Simulation summary

Task: estimate the DFT (r2SCAN) result for Li3Ti3Ta5Co8Si8 [R3m].
Answer: formation energy from the elements -0.59 eV/atom

Q: What does DFT (r2SCAN) give for K2CaF4 [I4/mmm]?
A: The formation energy from the elements is -3.46 eV/atom.

Q: What does DFT (r2SCAN) give for Mg4Sn5O14 [P-1]?
A: The formation energy from the elements is -2.21 eV/atom.

Task: estimate the hybrid DFT (HSE06) result for Cs2AgAlF6 [Fm-3m].
Answer: formation energy from the elements -2.92 eV/atom

Q: What does DFT (r2SCAN) give for Ag6Al10B [R3m]?
A: The formation energy from the elements is 0.04 eV/atom.

Task: estimate the DFT (r2SCAN) result for In2ZrN2 [P-3m1].
Answer: formation energy from the elements -0.69 eV/atom

Q: What does DFT (r2SCAN) give for LaAlN2 [P21/c]?
A: The formation energy from the elements is -1.53 eV/atom.

Q: What does DFT (r2SCAN) give for LiNb12C9O6 [P-31m]?
A: The formation energy from the elements is -1.28 eV/atom.

Q: What does r2SCAN+rVV10 give for LiTlZnO3 [C2221]?
A: The formation energy from the elements is -1.40 eV/atom.

Q: What does DFT (r2SCAN) give for BaRuO3 [P63/mmc]?
A: The formation energy from the elements is -2.04 eV/atom.

Task: estimate the DFT (r2SCAN) result for Pt14PTe13 [R3].
Answer: formation energy from the elements -0.37 eV/atom

Q: What does DFT (r2SCAN) give for vanadyl molybdate [Pnma]?
A: The formation energy from the elements is -2.27 eV/atom.

Q: What does DFT (r2SCAN) give for ScFe4Si2 [Pnnm]?
A: The formation energy from the elements is -0.39 eV/atom.

Task: estimate the r2SCAN+U result for NiCr2Si2O8 [P21/c].
Answer: formation energy from the elements -2.49 eV/atom

Q: What does DFT (r2SCAN) give for CaIrO3 [P21/c]?
A: The formation energy from the elements is -1.85 eV/atom.

Task: estimate the r2SCAN+rVV10 result for Na2LuScO4 [C2/m].
Answer: formation energy from the elements -3.13 eV/atom

Task: estimate the r2SCAN+D4 result for 1T-palladium ditelluride.
Answer: formation energy from the elements -0.35 eV/atom
In experiments on it, the formation enthalpy is -75.75 kJ/mol (298.15 K, solution calorimetry).

Q: What does DFT (r2SCAN) give for Ba2HfTaO6 [Fm-3m]?
A: The formation energy from the elements is -3.38 eV/atom.

Task: estimate the DFT (r2SCAN) result for strontium pyrotantalate [P21/c].
Answer: formation energy from the elements -3.33 eV/atom

Task: estimate the DFT (r2SCAN) result for Na3Li12MgV15SiO48 [P1].
Answer: formation energy from the elements -2.56 eV/atom

Q: What does DFT (r2SCAN) give for Mn5Fe5Si6 [Amm2]?
A: The formation energy from the elements is -0.34 eV/atom.

Q: What does r2SCAN+rVV10 give for Au3Sn [P63/mmc]?
A: The formation energy from the elements is -0.01 eV/atom.

Q: What does r2SCAN+rVV10 give for Ac6AgS5 [P4/mmm]?
A: The formation energy from the elements is -1.95 eV/atom.

Q: What does DFT (r2SCAN) give for LiMnPtSn [F-43m]?
A: The formation energy from the elements is -0.62 eV/atom.